DFT results

native cobalt oxide, modelled as wurtzite CoO(0001) with 5.7 bridging OH/nm², reaction O-[C6H11]* + MoO2Cl2 → O-MoOCl2(O[C6H11])* at a full inhibitor layer of 3-hexyne (bound by hexyne + H* → C6H11*; 2.8 per nm²), 1.40 nm² cell | optB88-vdW//r2SCAN+rVV10 (remark: not checked against measurements; an unconfirmed saddle; its electronic state is in doubt; this method nearly closes the oxide's gap) | ΔETS (vs. separated reactants) 0.46 eV | activation energy Ea referenced to the adsorbed state 1.11 eV
bare tungsten(110), reaction HfCl4 → HfCl3* + Cl* at a full inhibitor layer of octylphosphonic acid (bound by OctPO3H2 → PC8H18O3* + ½ H2; 5.4 per nm²), less one molecule per cell,, 1.48 nm² cell | optB88-vdW//r2SCAN+rVV10 (remark: not checked against measurements; a structure isn't fully relaxed; the reference layer relaxed to a lower form; the top may be a constrained point on the way into the layer; the true top may be higher) | ΔETS (vs. separated reactants) 1.55 eV | change in transition-state energy due to the inhibitor (inhibited − uninhibited, most favorable site on each) 3.99 eV
bare TiN(100), reaction [C5H7O2]* + Mo(CO)6 → [C5H7O2]Mo(CO)5* + CO at a full inhibitor layer of acetylacetone (enol) (bound by Hacac → C5H7O2* + ½ H2; 3.4 per nm²), 1.78 nm² cell | optB88-vdW//r2SCAN+rVV10 (remark: not checked against measurements; from a constrained structure, not a true saddle) | ΔETS (vs. separated reactants) 3.71 eV
bare Mo(110), reaction MoF6 → MoF4* + F* + F* at a full inhibitor layer of butylphosphonic acid (bound by BuPO3H2 → PC4H10O3* + ½ H2; 5.9 per nm²), 1.54 nm² cell | optB88-vdW//r2SCAN+rVV10 (remark: not checked against measurements; a higher saddle may lie on the way; an inhibitor lifts off the surface, over an unknown barrier; from a constrained structure, not a true saddle; includes a rearrangement of the surface; the inhibitors move aside, over an unknown barrier; the top may be a constrained point on the way into the layer) | ΔETS (vs. separated reactants) 1.79 eV
a-HfO2 slab with 6.7 surface OH per nm², reaction HfCl4 → HfCl4* (between the inhibitors) at a full inhibitor layer of pinacolborane (bound by HBpin + H* → BC6H12O2* + H2; 3.3 per nm²), less one molecule per cell,, 1.19 nm² cell | HSE06-D3(BJ)//r2SCAN+rVV10 (remark: not checked against measurements; one patch of a glass that a learned potential made; the top may be a constrained point on the way into the layer) | ΔETS (vs. separated reactants) -0.70 eV | activation energy Ea referenced to the adsorbed state 0.06 eV
bare ruthenium(0001), reaction [C7H7N]H* + Ru(EtCp)2 → [C7H7N]Ru(EtCp)* + EtCpH (Ru(EtCp)2 = bis(ethylcyclopentadienyl)ruthenium) at a full inhibitor layer of p-toluidine (bound by toluidine → C7H8N* + ½ H2; 1.9 per nm²), 1.57 nm² cell | r2SCAN+rVV10 (remark: not checked against measurements) | ΔETS (vs. separated reactants) 2.23 eV | activation energy Ea referenced to the adsorbed state 3.11 eV | energy of the adsorbed products relative to the separated reactants 2.16 eV | overall reaction energy, separated reactants to separated products 1.79 eV
bare copper(111), reaction HfCl4 → HfCl3* + Cl* at a full inhibitor layer of butylsilane (bound by SiH3(nBu) → SiC4H11* + ½ H2; 6.1 per nm²), 1.48 nm² cell | r2SCAN+rVV10 (remark: not checked against measurements; a surface atom is drawn up, over an unknown barrier; from a constrained structure, not a true saddle) | ΔETS (vs. separated reactants) 4.68 eV | activation energy Ea referenced to the adsorbed state 4.98 eV | change in transition-state energy due to the inhibitor (inhibited − uninhibited, most favorable site on each) 5.79 eV
(101) face of α-cristobalite (SiO2) bearing 4.9 single silanol groups per square nanometer, reaction O-H* + HfCl4 → O-HfCl3* + HCl at a full inhibitor layer of (dimethylamino)trimethylsilane (bound by SiMe3(NMe2) + H* → SiC3H9* + C2H7N; 2.5 per nm²), less one molecule per cell,, 1.63 nm² cell | r2SCAN+rVV10 (remark: not checked against measurements; from a constrained structure, not a true saddle) | ΔETS (vs. separated reactants) -0.52 eV | activation energy Ea referenced to the adsorbed state 0.61 eV | change in transition-state energy due to the inhibitor (inhibited − uninhibited, most favorable site on each) 0.28 eV